First-principles data

GGA-PBE gives a 2D slab of SnVS4 a N(E) within ~0.2 eV of E_F of 0.425 states/eV per atom, a spin polarisation near the Fermi level of 70.37 % and a largest on-site spin moment of 0.804 μ_B.

GGA-PBE gives RuWO4 in No. 65 (-3% (010) biaxial strain, out-of-plane dimension fixed) a N(E) within ~0.2 eV of E_F of 0.428 states/eV per atom and a mean in-plane stress σ_∥ (positive = tensile) of -23.98 GPa.

GGA-PBEsol gives AuNiSi4 in No. 123 (at p = 6 GPa) (remark: doubtful) a N(E) within ~0.2 eV of E_F of 0.360 states/eV per atom.

rSCAN predicts that TiN (in the HfN lattice) has a N(E) within ~0.2 eV of E_F of 0.548 states/eV per atom and a mean magnitude of the group velocity on the Fermi surface of 5.774 10⁵ m/s.

SCAN gives HfSnO2S2 in Cmmm (at 16 GPa) a N(E) within ~0.2 eV of E_F of 0.084 states/eV per atom.

GGA-PBE predicts that a 2D slab of SnZrTe4 has a N(E) within ~0.2 eV of E_F of 0.358 states/eV per atom.

LDA gives SrPbP in P-6m2 (at 2 GPa) a N(E) within ~0.2 eV of E_F of 0.357 states/eV per atom and a mean magnitude of the group velocity on the Fermi surface of 6.359 10⁵ m/s.

GGA-PBEsol gives Ru2CaSrO6 in No. 121 a N(E) within ~0.2 eV of E_F of 0.605 states/eV per atom, a spin polarisation near the Fermi level of -18.96 % and a largest on-site spin moment of 1.078 μ_B.

r²SCAN predicts that Al3Ti in No. 139 (in the HfAl3 lattice) has a N(E) within ~0.2 eV of E_F of 0.334 states/eV per atom.

GGA-PBE predicts that Rh3Pt in Imm2 has a N(E) within ~0.2 eV of E_F of 1.811 states/eV per atom and a mean magnitude of the group velocity on the Fermi surface of 3.159 10⁵ m/s.

GGA-PBE predicts that Nb3Ta2N5 in No. 8 (-2% (001) biaxial strain) has a N(E) within ~0.2 eV of E_F of 0.080 states/eV per atom, an elastic strain energy of 20.18 meV/atom and a mean in-plane stress σ_∥ (positive = tensile) of -14.99 GPa.

GGA-PBEsol gives GaGeN2 in No. 194 a N(E) within ~0.2 eV of E_F of 0.347 states/eV per atom.

GGA-PBE gives Ni3PtCo2Fe2 in No. 99 (under uniaxial strain of -3% in the [001] direction) a N(E) within ~0.2 eV of E_F of 0.714 states/eV per atom, a spin polarisation near the Fermi level of -52.00 %, a largest on-site spin moment of 2.910 μ_B, an elastic strain energy of 5.120 meV/atom and a uniaxial stress (tension positive) of -4.267 GPa.

GGA-PBE gives Ni3Pd3GeSi2 in No. 174 a N(E) within ~0.2 eV of E_F of 0.270 states/eV per atom.

LDA predicts that W has a N(E) within ~0.2 eV of E_F of 0.454 states/eV per atom, a mean magnitude of the group velocity on the Fermi surface of 8.468 10⁵ m/s, an arithmetic mean of the Voigt and Reuss shear moduli of 160.5 GPa, a Young's modulus (Voigt–Reuss–Hill average) of 416.1 GPa, a C11 of 575.6 GPa and a C12 of 222.5 GPa. In experiments on it, the shear modulus is 160 GPa (isotropic-solid value), the Young's modulus is 415 GPa (polycrystal, annealed, 99.5 wt% W), the C11 is 513 GPa (single crystal) and the C12 is 204.5 GPa (single crystal, 300 K, adiabatic).

LDA gives Pd4CaBaAs4 in No. 139 a N(E) within ~0.2 eV of E_F of 0.386 states/eV per atom.